DFT results

monoclinic SiO2 [No. 9] | r²SCAN | D_calc: 2.22 g/cm^3 | formation energy with respect to competing phases: 8 meV/atom | cohesion energy: 6.46 eV/atom [lab value: density = 2.27 g/cm³ (low tridymite (monoclinic), 293 K); SiO2 (α-quartz, P3121): cohesive energy = 6.3861 eV per atom (0 K)]
Li2YScC2 [F-43m] | r²SCAN | D_calc: 3.42 g/cm^3 | cohesion energy: 4.71 eV/atom